Within DFT (r2SCAN), a neutral F vacancy (V_F) (site 2 of 2) in BiRb3F6 (R3) (30-atom cell) is found to have a net spin magnetisation per cell of 1 Bohr magnetons and a highest spin magnetic moment among all atomic sites of 0.162 Bohr magnetons.
C substituting for O (6-fold site) in Ba3SrTa2O9 (P-3m1) (11.1% C) was studied in r2SCAN+rVV10, where its net spin magnetisation per cell equals 2 Bohr magnetons.
A neutral Cr-on-Ir antisite (Cr_Ir) (site 1 of 2) in RhIr2Cr (I-4m2) (32-atom cell) was studied in hybrid DFT (HSE06) (remark: doubtful), where its net spin magnetisation per cell equals 22.28 Bohr magnetons and its highest spin magnetic moment among all atomic sites equals 3.163 Bohr magnetons.
Within r2SCAN+D3(BJ)-ATM, As substituting for S (As_S) (site 2 of 3) in AlPS3Se (P1) (1 in 18) is found to have a net spin magnetisation per cell of 1 Bohr magnetons and a highest spin magnetic moment among all atomic sites of 0.378 Bohr magnetons.
Within r2SCAN+rVV10, a neutral F vacancy (site 2 of 2) in post-perovskite NaZnF3 (Cmcm) (30-atom cell) is found to have a net spin magnetisation per cell of 1 Bohr magnetons and a highest spin magnetic moment among all atomic sites of 0.141 Bohr magnetons.
A neutral F interstitial defect (F_i) in AlLiRb2H6 (P-3m1) (60-atom cell) was studied in DFT (r2SCAN), where its net spin magnetisation per cell equals 1 Bohr magnetons and its highest spin magnetic moment among all atomic sites equals 0.040 Bohr magnetons.
Within r2SCAN+D3(BJ)-ATM, Bi substituting for Ge (Bi_Ge) in RbGeFBr2 (P2_1/m) (1 in 6) is found to have a net spin magnetisation per cell of 1 Bohr magnetons and a highest spin magnetic moment among all atomic sites of 0.134 Bohr magnetons.
Bi substituting for Te (Bi_Te) (site 4 of 6) in Hg2BeTe3 (P3m1) (1 in 24) was studied in OFR2 (remark: doubtful: the moment doesn't fit the electron count, so bands are partly filled on this k-mesh), where its net spin magnetisation per cell equals 0.729 Bohr magnetons and its highest spin magnetic moment among all atomic sites equals 0.124 Bohr magnetons.